hafnium silicate [I41/amd, No. 141], P atom occupying a Si lattice site neighboring an Al atom occupying a Si lattice site, charge-state-specific ground-state geometry / HSEsol (remark: not checked against measurements) / relaxation volume (charge 0): 2.7 Å³ / slope of the formation energy with tensile biaxial strain in the (001) plane (charge 0): -31 meV/% / slope of the formation energy with tensile strain under uniaxial stress along [100] (charge 0): -15 meV/%